Computed values

| crystal | symmetry | system | theory | remark | result |
|---|---|---|---|---|---|
| wurtzite GaN | - | Nb_Ga center, charge +1, spin 1/2, about C1 symmetry, nucleus: Ga with 4 N at 1.93 to 1.97 Å, 3.18 Å from the atom with the most spin | PBEsol on HSE06 geometries | - | C_Q(⁶⁹Ga) 13.3 MHz; net spin within the atom's Voronoi cell 0.012 electrons |
| β-SiC | - | Ag_Si center, spin magnetic moments of 2 and 1 μB in charge states -1 and -2, respectively | DD-r2SCAN | the spin is unsure | ε(2−/−) − E_v 2.24 eV; E_c − ε(2−/−) 0.36 eV |
| diamond cubic Si | Fd-3m | In on Si's site next to interstitial O, net spin 1 μB at charge 0 and 0 μB at charge -1 | HISS | the pair isn't bound at some charges; this method missed its lab check | ε(−/0) − E_v 0.49 eV; E_c − ε(−/0) 0.93 eV |
| B_Si + H near the SiO₂/Si(001) interface (model 2) | - | 2.8 Å from interface 1 on the Si side | DFT-HSE06 | one site in one model; one charge is only metastable; this method missed its lab check | (-1/-2) charge transition level above the Si VBM 1.57 eV |
| ZrB2 | P6/mmm | dissolved Ir, rich limits set by the pure elements or spontaneous vacancies, ignoring other compounds | RPBE on r2SCAN geometries | the same calculation in r2SCAN missed its lab check; may not be converged with the cell's size; this route is in doubt | Q (V_Zr mechanism, equilibrium, Zr-rich, from the most stable site) 11.27 eV; equilibrium activation energy for diffusion by the Zr vacancy mechanism, relative to its most stable site (B-rich limit) 6.01 eV |
| CuO(cod)* → CuO* + cod* over the Cu(111) slab | - | cod: 1,5-cyclooctadiene | RPBE//rev-vdW-DF2 | the saddle has no imaginary mode on a rigid slab | activation energy from the adsorbed reactant 1.18 eV |
| OH-covered monoclinic HfO₂(-111) (2.3 terminal OH nm⁻², 2.3 bridging OH nm⁻²) | - | band of the Hf-O stretch of OH bonded to Hf (one mode per cell) at the reacting site before the step O-H* + TiCl4 → O-TiCl3* + HCl, simulation cell of 1.3 nm² | DFT-PBEsol | such values missed their lab check in r2SCAN+rVV10; less sure, as it couples to atoms that were held | harmonic normal-mode frequency 513 cm^-1 |
| a-SiC:H (42 at.% H, Si₄₀C₄₄H₆₀) | - | reaction Si-CH3 + CH3OH → Si-OCH3 + CH4 of one molecule with one Si-CH3 bond, at a typical 1.86 Å Si–C bond (attacked Si with CN = 4 to C, leaving C bound to 3 H + 1 Si, angles 107°, 113° and 114° to the bond), at the saddle point | r2SCAN+rVV10 | the glass is a bond-switching model | QTAIM charge of the attacked Si center 2.66 e; Bader charge q(C) of the leaving atom -0.51 e; QTAIM charge of the molecule's O atom -1.28 e; Bader charge q(H) of the transferred atom 0.52 e |